First-principles data

H_i defect in amorphous In-Hf-Zn oxide, cation ratio In:Hf:Zn = 3:1:2, simulation cell of 145 atoms, sample ID 5 by HSE06 (relaxed in HSE06) + transition-state theory with r2SCAN prefactors (remark: a learned potential made the glass; the activation energy is too high, to judge by measurements on In-Ga-Zn oxides) → log10 D (cm²/s) at 100 °C, q = +1 -18.3, log10 D (cm²/s) at 200 °C, q = +1 -14.8, log10 D (cm²/s) at 300 °C, q = +1 -12.6, log10 D (cm²/s) at 400 °C, q = +1 -11.0
H_i defect in amorphous In-Ga-Mg oxide, cation ratio In:Ga:Mg = 1:1:1, simulation cell of 154 atoms, sample ID 2 by HSE06 (relaxed in HSE06) + transition-state theory with r2SCAN prefactors (remark: a learned potential made the glass; the activation energy is too high, to judge by measurements on In-Ga-Zn oxides) → trap-limited defect diffusivity at 100 °C as log10(D in cm²/s), E_F at the CBM, trapping in charge state -1 -15.0, trap-limited defect diffusivity at 200 °C as log10(D in cm²/s), E_F at the CBM, trapping in charge state -1 -12.4, trap-limited defect diffusivity at 300 °C as log10(D in cm²/s), E_F at the CBM, trapping in charge state -1 -10.8, trap-limited defect diffusivity at 400 °C as log10(D in cm²/s), E_F at the CBM, trapping in charge state -1 -9.6